{"formula": "SnGeSe2", "case": "sheet", "xc": "LAK", "remark": "doubtful: the k-points may have missed a band edge, or a crossing of bands", "mean electron mass [electron masses]": 1.04}
{"formula": "Zn2SnGeO6", "sg": "C2/m, monoclinic", "case": "uniaxially strained by +2% along [001], zero transverse strain", "xc": "PBEsol", "mean electron mass [electron masses]": 0.21}
{"formula": "ScIn2GaO6", "sg": "R3, rhombohedral", "case": "+2% [1-100] uniaxial strain", "xc": "PBE", "mean electron mass [electron masses]": 0.28}
{"formula": "SnZnO2", "sg": "P3m1", "xc": "PBE", "mean electron mass [electron masses]": 0.62}
{"formula": "NaBrF2", "sg": "R-3m, rhombohedral", "xc": "PBEsol+D3(BJ)", "mean electron mass [electron masses]": 0.87}
{"formula": "platinum diselenide", "case": "two-dimensional structure, in-plane uniaxial ε = +2.4%, ⊥ shortest lattice translation, other dimensions kept constant", "xc": "GFN1-xTB (tight binding)", "remark": "doubtful", "mean electron mass [electron masses]": 0.46}
{"formula": "RbLiTa2O6", "sg": "Fm-3m", "case": "at 10 GPa", "xc": "AM05", "mean electron mass [electron masses]": 0.37}
{"formula": "InGa3Al2As6", "sg": "P3m1, trigonal", "case": "under biaxial strain of +0.5% in the (11-20) plane", "xc": "PBEsol", "remark": "doubtful: the gap is so narrow that the bands may be inverted", "mean electron mass [electron masses]": 0.04}
{"formula": "Ba2Al4AsP3", "sg": "P2_1, monoclinic", "xc": "PBE+D4", "mean electron mass [electron masses]": 0.49}
{"formula": "SnSi5", "sg": "Cmc2_1, orthorhombic", "xc": "PBE", "remark": "doubtful: the gap is so narrow that the bands may be inverted", "mean electron mass [electron masses]": 0.24}
{"formula": "Mg2TiGeO6", "sg": "R3, rhombohedral", "case": "uniaxially strained by +1.6% along [0001], zero transverse strain", "xc": "SCAN", "mean electron mass [electron masses]": 1.49}
{"formula": "antimony sulfochloride", "sg": "Pnma, orthorhombic", "xc": "r²SCAN+rVV10", "mean electron mass [electron masses]": 0.66}
{"formula": "In5Al2N7", "sg": "C2", "xc": "rev-vdW-DF2", "mean electron mass [electron masses]": 0.08}
{"formula": "hafnium tetrachloride", "sg": "P2/c, monoclinic", "xc": "optB88-vdW", "mean electron mass [electron masses]": 2.32}
{"formula": "Ba2HfZrO6", "sg": "Fm-3m", "case": "+1% biaxial strain in the (001) plane, other dimensions held", "xc": "PBEsol", "mean electron mass [electron masses]": 0.48}
{"formula": "delafossite copper tantalum nitride", "sg": "R-3m, rhombohedral", "case": "under biaxial strain of +1.6% in the (10-10) plane", "xc": "r²SCAN", "remark": "doubtful", "mean electron mass [electron masses]": 0.37}